According to r2SCAN meta-GGA, monoclinic BiCaO2Br (P2_1/m, monoclinic) has a volume of 21.1 Å³/atom. According to r2SCAN meta-GGA, orthorhombic Sn2GaIn3 (Cmmm, orthorhombic) has a volume of 26.7 Å³/atom. At the r2SCAN meta-GGA level, V4CoIr4 (I4/mmm) shows a volume of 13.3 Å³/atom. According to r2SCAN meta-GGA, Zn2In3Ga9 (Immm) has a volume of 19.4 Å³/atom.